First-principles data

We ran DFT (r2SCAN) on an O atom (bonded to 2 In, 1 Ga and 1 Zn; 3.03 Å from the defect) at an O vacancy (charge 0; the missing O was bonded to 2 Ga and 1 Zn; nearest metals Ga at 2.1 Å, Ga at 2.4 Å, Zn at 2.6 Å, In at 3.6 Å and In at 3.6 Å) in amorphous InGaZnO4 of low density (4.75 g/cm³) (remark: such values missed their lab check; a learned potential made the glass) and found that its oxygen-17 quadrupolar coupling C_Q is 3.29 MHz and its quadrupole asymmetry parameter η is 0.20. When an O atom (bonded to 2 Ga and 1 Zn at 1.82 to 2.08 Å) in a-In–Ga–Zn–O with cation ratio In:Ga:Zn = 1:3:2 (undefected host, quenched structure no. 1) is calculated with r2SCAN with semicore states (remark: such values missed their lab check; a learned potential made the glass), the oxygen-17 quadrupolar coupling C_Q is 4.63 MHz. When an O atom (bonded to 3 Ga; 3.57 Å from the defect) at interstitial H (charge -1; as H on metal; nearest metals Ga at 1.5 Å, Ga at 2.3 Å, Ga at 3.0 Å, Ga at 3.4 Å and Ga at 3.5 Å) in amorphous-phase Ga2O3 is calculated with LAK on r2SCAN geometries (remark: such values missed their lab check; a learned potential made the glass; usually not the lowest form at this charge; includes a lasting rearrangement of the glass), the oxygen-17 quadrupolar coupling C_Q is 5.11 MHz. We ran HSE06 on r2SCAN geometries on an O atom (of a hydroxyl; neighbours Ga at 1.86 Å (which has 4 O), Zn at 1.93 Å (4 O); H at 0.994 Å; 0.99 Å from the defect) at interstitial H (charge -1; as a hydroxyl; nearest metals Ga at 2.4 Å, Zn at 2.6 Å, In at 2.8 Å, In at 2.9 Å and Ga at 3.2 Å) in a-In–Ga–Zn–O with cation ratio In:Ga:Zn = 1:4:1 (remark: such values missed their lab check; a learned potential made the glass; metals trap two of the electrons, and in HSE06 such forms are almost never as stable as charge +1) and found that its oxygen-17 quadrupolar coupling C_Q is 6.56 MHz and its quadrupole asymmetry parameter η is 0.39. We ran LAK on r2SCAN geometries on an O atom (bonded to 1 In and 2 Ga; to 2 Ga without the defect; 2.44 Å from the defect) at interstitial H (charge -1; as H on metal; nearest metals Ga at 1.8 Å, In at 1.9 Å, In at 2.7 Å, Ga at 2.9 Å and Ga at 3.4 Å) in a-InGaO (In:Ga = 1:2) (remark: such values missed their lab check; a learned potential made the glass; usually not the lowest form at this charge; the sign means little, as η is near 1) and found that its oxygen-17 quadrupolar coupling C_Q is 4.49 MHz. When an O atom (bonded to 4 Ga; 3.27 Å from the defect) at an O vacancy (charge +2; the missing O was bonded to 3 In and 1 Ga; nearest metals In at 2.2 Å, Ga at 2.3 Å, In at 2.3 Å, In at 2.8 Å and Ga at 3.1 Å) in a-InGaO (In:Ga = 3:1) is calculated with DFT (r2SCAN) (remark: such values missed their lab check; a learned potential made the glass), the oxygen-17 quadrupolar coupling C_Q is -1.74 MHz and the quadrupole asymmetry parameter η is 0.35. When an O atom (bonded to 2 In, 1 Ga and 1 Zn; to 2 In and 1 Ga without the defect; 3.03 Å from the defect) at an O vacancy (charge +2; the missing O was bonded to 2 In, 1 Ga and 1 Zn; nearest metals In at 2.2 Å, Ga at 2.3 Å, In at 2.3 Å, Zn at 2.9 Å and Zn at 3.4 Å) in a-In–Ga–Zn–O with cation ratio In:Ga:Zn = 2:1:3 is calculated with HSE06 on r2SCAN geometries (remark: such values missed their lab check; a learned potential made the glass; includes a lasting rearrangement of the glass; the sign means little, as η is near 1), the oxygen-17 quadrupolar coupling C_Q is -4.52 MHz. When an O atom (bonded to 3 In and 1 Zn; 3.12 Å from the defect) (the higher in coupling of 2 such) at an O vacancy holding one H (charge +1; as H on metal; the missing O was bonded to 3 In and 1 Zn; nearest metals In at 2.0 Å, In at 2.4 Å, In at 2.5 Å, Zn at 2.9 Å and In at 3.4 Å) in amorphous In-Ga-Zn oxide (In:Ga:Zn = 5:1:3) is calculated with DFT (r2SCAN) (remark: such values missed their lab check; a learned potential made the glass; the structure isn't a minimum in HSE06), the oxygen-17 quadrupolar coupling C_Q is 1.44 MHz and the quadrupole asymmetry parameter η is 0.51. When an O atom (bonded to 3 In and 1 Ga; 3.77 Å from the defect) at interstitial H (charge +1; as a hydroxyl; nearest metals Ga at 2.4 Å, Ga at 2.4 Å, In at 2.9 Å, In at 3.1 Å and Ga at 3.1 Å) in a-In–Ga–Zn–O with cation ratio In:Ga:Zn = 2:2:1 is calculated with LAK on r2SCAN geometries (remark: such values missed their lab check; a learned potential made the glass; the sign means little, as η is near 1), the oxygen-17 quadrupolar coupling C_Q is -2.87 MHz. We ran DFT (r2SCAN) on an O atom (bonded to 2 In and 2 Zn; to 2 In and 1 Zn without the defect; 2.93 Å from the defect) at interstitial H (charge -1; as H on metal; nearest metals Zn at 1.7 Å, In at 1.9 Å, Zn at 2.6 Å, Zn at 2.8 Å and Zn at 3.2 Å) in a-InZnO (In:Zn = 1:3) (remark: such values missed their lab check; a learned potential made the glass; usually not the lowest form at this charge) and found that its oxygen-17 quadrupolar coupling C_Q is 4.20 MHz and its quadrupole asymmetry parameter η is 0.53. When an O atom (bonded to 1 In, 2 Ga and 1 Zn; 3.45 Å from the defect) at interstitial H (charge +1; as a hydroxyl; nearest metals Ga at 2.4 Å, Zn at 2.8 Å, In at 2.8 Å, In at 3.4 Å and In at 3.5 Å) in a-In–Ga–Zn–O with cation ratio In:Ga:Zn = 2:3:1 is calculated with HSE06 on r2SCAN geometries (remark: such values missed their lab check; a learned potential made the glass), the oxygen-17 quadrupolar coupling C_Q is -2.28 MHz. When an O atom (bonded to 3 In; 2.90 Å from the defect) at an O vacancy (charge +2; the missing O was bonded to 3 In; nearest metals In at 2.3 Å, In at 2.5 Å, In at 3.0 Å, In at 3.2 Å and In at 3.5 Å) in a-In–Ga–Zn–O with cation ratio In:Ga:Zn = 10:1:1 is calculated with DFT (r2SCAN) (remark: such values missed their lab check; a learned potential made the glass; the sign means little, as η is near 1), the oxygen-17 quadrupolar coupling C_Q is 4.71 MHz and the quadrupole asymmetry parameter η is 0.98. When an O atom (bonded to 4 In; 2.87 Å from the defect) at an O vacancy holding two H (charge 0; as two H on metals; the missing O was bonded to 4 In; nearest metals In at 2.0 Å, In at 2.1 Å, In at 2.9 Å, In at 3.2 Å and In at 3.6 Å) in amorphous-phase In2O3 is calculated with DFT (r2SCAN) (remark: such values missed their lab check; a learned potential made the glass; the structure isn't a minimum in HSE06), the oxygen-17 quadrupolar coupling C_Q is 2.13 MHz and the quadrupole asymmetry parameter η is 0.31. When an O atom (bonded to 1 In and 3 Zn at 1.96 to 2.15 Å) in a-InZnO (In:Zn = 1:2) (undefected host, quenched structure no. 1) is calculated with LAK on r2SCAN geometries (remark: such values missed their lab check; a learned potential made the glass), the oxygen-17 quadrupolar coupling C_Q is -1.16 MHz. We ran DFT (r2SCAN) on an O atom (bonded to 2 Ga and 1 Zn; 3.74 Å from the defect) at interstitial H (charge -1; as a hydroxyl; nearest metals Zn at 2.3 Å, Zn at 2.4 Å, Ga at 2.5 Å, In at 2.7 Å and In at 3.0 Å) in a-In–Ga–Zn–O with cation ratio In:Ga:Zn = 1:2:1 (remark: such values missed their lab check; a learned potential made the glass; metals trap two of the electrons, and in HSE06 such forms are almost never as stable as charge +1) and found that its oxygen-17 quadrupolar coupling C_Q is 5.52 MHz and its quadrupole asymmetry parameter η is 0.31. When an O atom (bonded to 2 In and 2 Zn at 1.97 to 2.23 Å) in a-InZnO (In:Zn = 1:5) (undefected host, quenched structure no. 1) is calculated with DFT (r2SCAN) (remark: such values missed their lab check; a learned potential made the glass), the oxygen-17 quadrupolar coupling C_Q is -1.66 MHz and the quadrupole asymmetry parameter η is 0.85. When an O atom (bonded to 1 In, 1 Ga and 1 Zn; 3.79 Å from the defect) at interstitial H (charge -1; as a hydroxyl; nearest metals Zn at 2.5 Å, In at 2.6 Å, Zn at 2.6 Å, Zn at 2.9 Å and Zn at 3.0 Å) in a-In–Ga–Zn–O with cation ratio In:Ga:Zn = 1:1:2 is calculated with DFT (r2SCAN) (remark: such values missed their lab check; a learned potential made the glass; it may ionize in a larger cell; metals trap two of the electrons, and in HSE06 such forms are almost never as stable as charge +1; includes a lasting rearrangement of the glass; the sign means little, as η is near 1), the oxygen-17 quadrupolar coupling C_Q is 2.71 MHz and the quadrupole asymmetry parameter η is 0.96. We ran DFT (r2SCAN) on an O atom (neighbours In at 2.19 Å (which has 4 O), In at 2.20 Å (5 O), In at 2.21 Å (6 O), In at 2.24 Å (5 O); 2.76 Å from the defect) at an O vacancy (charge 0; the missing O was bonded to 2 In and 1 Ga; nearest metals Ga at 1.7 Å, In at 1.9 Å, In at 2.0 Å, Ga at 3.7 Å and In at 3.7 Å) in a-InGaO (In:Ga = 1:1) (remark: such values missed their lab check; a learned potential made the glass; the structure isn't a minimum in HSE06) and found that its oxygen-17 quadrupolar coupling C_Q is 1.73 MHz and its quadrupole asymmetry parameter η is 0.28. We ran HSE06 on r2SCAN geometries on an O atom (bonded to 1 Ga and 3 Zn; 3.19 Å from the defect) at an O vacancy holding one H (charge -1; as H on metal; the missing O was bonded to 2 Ga and 2 Zn; nearest metals Ga at 1.1 Å, Ga at 1.7 Å, Zn at 2.5 Å, Ga at 3.2 Å and Zn at 3.4 Å) in amorphous Ga-Zn oxide (Ga:Zn = 2:1) (remark: such values missed their lab check; a learned potential made the glass; metals trap two of the electrons, and in HSE06 such forms are almost never as stable as charge +1; includes a lasting rearrangement of the glass) and found that its oxygen-17 quadrupolar coupling C_Q is 3.81 MHz. We ran LAK on r2SCAN geometries on an O atom (bonded to 4 Zn; 3.88 Å from the defect) at interstitial H (charge -1; as a hydroxyl; nearest metals Zn at 2.4 Å, Zn at 2.4 Å, Zn at 2.4 Å, Ga at 2.9 Å and Zn at 2.9 Å) in a-GaZnO (Ga:Zn = 1:5) (remark: such values missed their lab check; a learned potential made the glass; metals trap two of the electrons, and in HSE06 such forms are almost never as stable as charge +1) and found that its oxygen-17 quadrupolar coupling C_Q is 1.60 MHz. When an O atom (bonded to 3 Ga at 1.81 to 2.18 Å) in a-GaZnO (Ga:Zn = 5:1) (undefected host, quenched structure no. 2) is calculated with r2SCAN with semicore states (remark: such values missed their lab check; a learned potential made the glass), the oxygen-17 quadrupolar coupling C_Q is -4.75 MHz. When an O atom (bonded to 2 Ga and 2 Zn at 1.91 to 2.13 Å) in a-In–Ga–Zn–O with cation ratio In:Ga:Zn = 2:1:1 (undefected host, quenched structure no. 2) is calculated with LAK on r2SCAN geometries (remark: such values missed their lab check; a learned potential made the glass; the sign means little, as η is near 1), the oxygen-17 quadrupolar coupling C_Q is -2.42 MHz. We ran HSE06 on r2SCAN geometries on an O atom (neighbours Zn at 2.03 Å (which has 4 O), Zn at 2.07 Å (4 O), In at 2.10 Å (5 O), In at 2.18 Å (6 O); 2.52 Å from the defect) at an O vacancy holding one H (charge -1; as H on metal; the missing O was bonded to 2 In and 1 Zn; nearest metals In at 1.9 Å, Zn at 2.1 Å, In at 2.2 Å, In at 3.2 Å and Zn at 3.6 Å) in a-InZnO (In:Zn = 1:1) (remark: such values missed their lab check; a learned potential made the glass; the structure isn't a minimum in HSE06; it may ionize in a larger cell; metals trap two of the electrons, and in HSE06 such forms are almost never as stable as charge +1) and found that its oxygen-17 quadrupolar coupling C_Q is 3.49 MHz and its quadrupole asymmetry parameter η is 0.15. When an O atom (bonded to 1 Ga and 3 Zn at 1.86 to 2.27 Å) in a-In–Ga–Zn–O with cation ratio In:Ga:Zn = 5:1:6 (undefected host, quenched structure no. 1) is calculated with LAK on r2SCAN geometries (remark: such values missed their lab check; a learned potential made the glass), the oxygen-17 quadrupolar coupling C_Q is 2.56 MHz.